PBEsol gives a (100) film of Y2Au2Pb (about 8 Å thick, with Cd for the outermost Au) a vacuum work function of 3.60 eV.
PET-OMat-S (machine-learned potential) predicts that monoclinic Ta2Nb2Se3S3 in Pm has a modulus of rigidity (Hill average) of 39.36 GPa, a Young's modulus (Voigt–Reuss–Hill average) of 100.4 GPa, a highest phonon frequency at q = 0 for the cell used in the calculation of 381.8 cm^-1, an E_mix (ref. Nb4Se3S3 and Ta4Se3S3, both Pm) of -4.601 meV atom⁻¹, a Poisson's ratio (Hill) of 0.276 and a longitudinal wave velocity of the polycrystalline aggregate of 4.123 km s⁻¹.
PET-OMAD-S (machine-learned potential) gives monoclinic Cd3Zn3S2Te3Se in Pm a modulus of rigidity (Hill average) of 19.62 GPa, a Young's modulus (Voigt–Reuss–Hill average) of 52.17 GPa, a highest phonon frequency at q = 0 for the cell used in the calculation of 294.8 cm^-1, an E_mix (ref. Cd3Zn3S2Se4 and Cd3Zn3S2Te4, both Pm) of -1.168 meV atom⁻¹, a Poisson's ratio (Hill) of 0.330 and a longitudinal wave velocity of the polycrystalline aggregate of 3.751 km s⁻¹.
PET-OMAD-S (machine-learned potential) gives trigonal CaMgCu2P2 in P-3m1 a V/N of 16.3 Å^3/atom.
GAM gives the (001) face of cubic WPt12 in Im-3 (film thickness 11.1 Å) a vacuum work function of 5.23 eV.
PBEsol gives the (100) face of tetragonal SmNi4Sn2 in I4/mcm (film thickness 7.6 Å) a net magnetization of 0.82 Bohr magnetons per atom.
PET-OMAD-S (machine-learned potential) gives hexagonal ZrPdAg in P6_3/mmc a V/N of 17.6 Å^3/atom.
MACE-MPA-0 (machine-learned potential) gives Ni5GaAs in P4/mmm a V/N of 12.3 Å^3/atom.